First-principles data

SG4 run on TeZn [F-43m], +2.4% [110] uniaxial strain, lateral dimensions fixed finished: total energy per atom referenced to zero strain = 3.885 meV per atom, tension-positive uniaxial stress = 1.962 GPa
WC run on MoScV4 [F-43m] (remark: doubtful: the average over energy may be far from the value at the Fermi level itself, and can even change the other way) finished: density of states N(E) averaged over approximately EF ± 0.2 eV = 1.884 states/eV per atom
PET-OMAD-S (machine-learned potential) run on BrCl2Cu2HgI [P1] finished: bulk modulus K = 20 GPa
DFT (PBEsol) run on CoCu2 [P-62m], in the CoAl2 lattice finished: density of states N(E) averaged over approximately EF ± 0.2 eV = 1.464 states/eV per atom, spin polarisation of the electronic states near the Fermi level = -78.78 %, largest local magnetic moment (spin contribution) = 1.620 μB
DFT (PBEsol) run on O4Pb2Si [I4/mmm] (remark: without LO-TO splitting) finished: highest optical phonon frequency at Γ = 653 cm-1
HISS run on LaO2ScSe2 [Aea2] finished: calculated band gap = 1.60 eV
DFT (r2SCAN) run on Ga2InN3 [Imm2] finished: softest optical mode frequency at q = 0 (negative if unstable) = 129.5 cm-1, κl,avg (300 K) = 81.05 W/m·K, directionally averaged lattice thermal conductivity at 300 K without isotope scattering = 89.37 W/m·K
PET-OMat-S+D3(BJ) (machine-learned potential) run on ordered Ga1.5Al0.5NP [Cm], ε_[010] = +1.5%, uniaxial (remark: without LO-TO splitting) finished: highest optical phonon frequency at Γ = 566 cm-1
r2SCAN+D4 run on BrCaNSr [P63mc] finished: calculated band gap = 2.61 eV
DFT-LDA run on AlLaYZn [F-43m] finished: volume = 23.5 Å^3/atom
hybrid DFT (HSE06) run on Nowotny–Juza AsLiMg finished: calculated band gap = 1.96 eV
PET-OMAD-S (machine-learned potential) run on BaHgNaSb [F-43m] finished: E_f = -0.65 eV atom⁻¹